DFT results

When the third transition state in the aqueous cleavage of the Ge-Ge bond of Ge(OH)2F-GeH3 (a cluster model of germanium) by water (3 further explicit waters, in pure water, associative path; at this point: H transfer) is calculated with ωB97M-V/SMD//B3LYP-D4, the central Ge atomic charge (IAO) is 1.85 e and the IAO atomic charge on the departing Ge atom is -0.20 e.